Formula & Space group & Case & Functional & Remark & Result & measured \\
\hline
Ta3Mo2CrN6 & C2/m, no. 12 & - & PET-OMat-S (machine-learned potential) & - & wavenumber of the lowest-lying optical phonon at the Brillouin zone centre (negative if imaginary) 110.7 cm-1 & - \\
cubic perovskite CsCdF3 & Pm-3m & -2% biaxial strain in the (001) plane & GGA-PBEsol & - & average electron effective mass 0.40 m0 & - \\
NbMoSe2S2 & P3m1, no. 156 & ordering with P3m1 symmetry, 10% of pairs unlike & PBE+D3(BJ) & - & theoretical band-gap energy 0.00 eV & - \\
Ba3Ge2 & P43212 & - & PBE+D3(BJ) & - & elastic tensor component C33 58.16 GPa; elastic tensor component C44 21.48 GPa; ν (Hill average) 0.271; vL (polycrystal) 3.112 km/s; speed of sound (shear waves, polycrystal) 1.744 km/s; elastic Debye temperature θD 176.9 K & - \\
AlIn2GaO6 & R3 & -3% biaxial strain in the (0001) plane & GGA-PBEsol & - & volume per atom 10.7 A^3/atom & - \\
GeSi2N4 & P2_1/m, no. 11 & +1.5% shear deformation between [010] and [100] & GGA-PBE & - & hole conductivity effective mass (directional harmonic mean) 1.162 m0; strain-induced change in total energy 0.645 meV per atom; τ 1.223 GPa & - \\
NiV2 & Fm-3m & - & DFT-LDA & - & density of states within about 0.2 eV of the Fermi energy 1.743 states/eV per atom & - \\
ZrTiSiGe & Pm, no. 6 & under 8 GPa & GGA-PBEsol & - & density of states within about 0.2 eV of the Fermi energy 0.498 states/eV per atom & - \\
Sb4Bi3Cl3 & C2/m, no. 12 & - & GGA-PBE & - & unit cell dimension a 23.96 Å; unit-cell parameter b 3.989 Å; lattice constant c 7.240 Å; calculated density 6.047 g/cm^3; average nearest-neighbor distance ⟨dNN⟩ 2.875 Å; interaxial angle β in the conventional cell 104.4 deg & - \\
YGaP2 & P-4m2 & - & GGA-PBE & doubtful: the gap is so narrow that the bands may be inverted & hole conductivity effective mass (directional harmonic mean) 0.713 m0 & - \\
Cs2SnCdCl6 & P4/mmm, no. 123 & - & r²SCAN+D3(BJ) & - & average electron effective mass 0.36 m0 & - \\
InGaSSe & P-6m2 & -2% biaxial strain in the (0001) plane & PBE+D3(BJ) & - & lattice strain perpendicular to the (0001) planes 1.258 % & - \\
RuAl2 & P-3m1 & - & SevenNet-0 (machine-learned potential) & - & volume per atom 14.5 A^3/atom & - \\
alpha-LiH2N & - & under 6 GPa & HSE06@PBE & - & theoretical band-gap energy 5.57 eV & - \\
LaScAl2O6 & P-3m1, no. 164 & ε_biax = +1% in the (10-10) plane, all other strains zero & r²SCAN & - & average electron effective mass 2.23 m0 & - \\
delta′-Ti2N & I41/amd & +3% biaxial strain in the (001) plane & r²SCAN+rVV10 & - & theoretical band-gap energy 0.00 eV & - \\
moissanite-6H (silicon carbide) & - & - & GFN1-xTB (tight binding) & - & theoretical minimum direct band gap 2.961 eV & SiC (cubic, F-43m): smallest direct gap = 6.0 eV (300 K) \\
RuVIr2Si8 & P2/m & at 2.5 GPa & GGA-PBE & - & unit cell dimension a 7.612 Å; unit-cell parameter b 3.847 Å; lattice constant c 7.593 Å; calculated density 7.105 g/cm^3; average nearest-neighbor distance ⟨dNN⟩ 2.469 Å; average distance from the V site to its 8 nearest neighbors 2.508 Å & - \\
GeSi2 & I-4m2, no. 119 & +1% uniaxial strain parallel to [001] & GGA-PBE & - & average electron effective mass 0.28 m0 & - \\
wurtzite aluminum phosphide & P6_3mc, no. 186 & - & GFN1-xTB (tight binding) & - & bulk modulus B0 69 GPa & AlP (F-43m): bulk modulus = 95 GPa \\
cubic trivanadium silicide & - & - & GGA-PBE & - & unit cell dimension a 4.702 Å; calculated density 5.778 g/cm^3; average nearest-neighbor distance ⟨dNN⟩ 2.421 Å & a = 4.71 Å (A15, Cr3Si type), density = 5.7 g/cm³ (298 K) \\
InGaScAlO6 & Cm, no. 8 & +1.5% uniaxial strain parallel to [010] & GGA-PBE & - & volume per atom 11.9 A^3/atom & - \\
niobium carbide & P6_3/mmc, no. 194 & using the NbN cell parameters & GGA-PBEsol & doubtful & ⟨vF⟩ 4.438 10⁵ m/s & - \\
LuAuSSe & I4_1md, no. 109 & - & DFT-LDA & - & density of states within about 0.2 eV of the Fermi energy 0.215 states/eV per atom & - \\
germanium monoxide & P4/nmm, no. 129 & - & r²SCAN+SOC & - & average electron effective mass 0.31 m0 & - \\
SrPt2As2 & P4/nmm & - & SevenNet-l3i5 (machine-learned potential) & - & volume per atom 20.5 A^3/atom & - \\
GaAl3P2As2 & Pm, no. 6 & ε_biax = +2% in the (001) plane, all other strains zero & GLLB-SC & - & theoretical minimum direct band gap 2.479 eV & - \\
WMoS3Se & P3m1 & - & GW (G0W0 from PBE) & doubtful & theoretical band-gap energy 1.38 eV & - \\
ScIn2AlN4 & P3m1 & - & PET-MAD-S 1.6 (machine-learned potential) & - & wavenumber of the lowest-lying optical phonon at the Brillouin zone centre (negative if imaginary) 70.14 cm-1 & - \\
ZrBeSi & P6_3/mmc, no. 194 & biaxially strained by -1% in the (11-20) plane & GGA-PBEsol & - & volume per atom 14.0 A^3/atom & - \\
strontium zirconate & Imma, no. 74 & - & vdW-DF & - & formation enthalpy -3.59 eV atom⁻¹ & SrZrO3 (Pnma): formation enthalpy = -1778.2 kJ/mol (298 K) \\
FeNiO2 & C2/m, no. 12 & - & DFT-LDA & doubtful & density of states within about 0.4 eV of the Fermi energy 0.804 states/eV per atom & - \\